Calculations on Mg2YN in R-3m with PET-OMat-S (machine-learned potential) (remark: without LO-TO splitting) yield a highest Γ-point phonon frequency of 425 cm⁻¹. Calculations on Mg3Te2Cl2 in I2_13, no. 199 with PBEsol (remark: without LO-TO splitting) yield a highest Γ-point phonon frequency of 333 cm⁻¹. With PBEsol, we obtain for In3Al2P3As2 in Imm2 (remark: without LO-TO splitting) a highest Γ-point phonon frequency of 407 cm⁻¹. With r2SCAN, we obtain for Ni2CuAl in I4/mmm (+1% biaxial strain in the (001) plane, other dimensions held) (remark: without LO-TO splitting) a highest Γ-point phonon frequency of 324 cm⁻¹. With HSE06, we obtain for SrCaCu2Si2 in P4mm (remark: without LO-TO splitting) a highest Γ-point phonon frequency of 277 cm⁻¹. Calculations on CdZn3O4 in P-4m2, no. 115 with PET-OMat-S+D3(BJ) (machine-learned potential) (remark: without LO-TO splitting) yield a highest Γ-point phonon frequency of 516 cm⁻¹. With r2SCAN, we obtain for LuAl2Si2 in P-3m1, no. 164 (ε_biax = +1.6% in the (0001) plane) (remark: without LO-TO splitting) a highest Γ-point phonon frequency of 367 cm⁻¹. With HSE06, we obtain for Ba4ZnCd in Cmmm, no. 65 (remark: without LO-TO splitting) a highest Γ-point phonon frequency of 91 cm⁻¹. With PBEsol, we obtain for CdZn7Te8 in P3m1, no. 156 (remark: without LO-TO splitting) a highest Γ-point phonon frequency of 201 cm⁻¹. Calculations on Zr3SSeTe4 in P3m1, no. 156 (ε_biax = +1% in the (0001) plane) with rVV10 (remark: without LO-TO splitting) yield a highest Γ-point phonon frequency of 261 cm⁻¹. With r2SCAN, we obtain for CdZnSeTe in Cc, no. 9 (remark: without LO-TO splitting) a highest Γ-point phonon frequency of 204 cm⁻¹. Calculations on Ba2GeSe4 in Ama2, no. 40 (ε_biax = -0.8% in the (001) plane) with r2SCAN (remark: without LO-TO splitting) yield a highest Γ-point phonon frequency of 279 cm⁻¹. With r2SCAN, we obtain for Mg5Se4Te in R3m, no. 160 (remark: without LO-TO splitting) a highest Γ-point phonon frequency of 332 cm⁻¹. With PBEsol, we obtain for Y2PdTe in R-3m (remark: without LO-TO splitting) a highest Γ-point phonon frequency of 161 cm⁻¹. Calculations on Ga2SiS in I-42d, no. 122 (under uniaxial strain of +1% in the [100] direction) with r2SCAN (remark: without LO-TO splitting) yield a highest Γ-point phonon frequency of 410 cm⁻¹. Calculations on LaInAlGe2 in P3m1, no. 156 with PBEsol (remark: without LO-TO splitting) yield a highest Γ-point phonon frequency of 237 cm⁻¹. Calculations on HgAl2Te4 in P-42m, no. 111 with r2SCAN (remark: without LO-TO splitting) yield a highest Γ-point phonon frequency of 345 cm⁻¹. Calculations on SbSBr in C2/m, no. 12 with LDA (remark: without LO-TO splitting) yield a highest Γ-point phonon frequency of 304 cm⁻¹. Calculations on Li2AlGaSe4 in I-4, no. 82 with HSE06 (remark: without LO-TO splitting) yield a highest Γ-point phonon frequency of 362 cm⁻¹. With LDA, we obtain for Sn3TeSe5 in R3, no. 146 (remark: without LO-TO splitting) a highest Γ-point phonon frequency of 234 cm⁻¹. Calculations on half-Heusler TiPtGe (ε_biax = -0.8% in the (001) plane) with PET-OMat-S (machine-learned potential) (remark: without LO-TO splitting) yield a highest Γ-point phonon frequency of 238 cm⁻¹. Calculations on MgHg3S4 in P3m1, no. 156 ([1-100], [0001] shear strain component = +4.5%) with MACE-MPA-0 (machine-learned potential) (remark: without LO-TO splitting) yield a highest Γ-point phonon frequency of 308 cm⁻¹. With MACE-MPA-0 (machine-learned potential), we obtain for FeGa2S4 in P-42m, no. 111 (remark: not the ground state; without LO-TO splitting) a highest Γ-point phonon frequency of 313 cm⁻¹. With PET-OMat-S (machine-learned potential), we obtain for Sr2IrRuFe2Sn4 in C222, no. 21 (remark: without LO-TO splitting) a highest Γ-point phonon frequency of 226 cm⁻¹.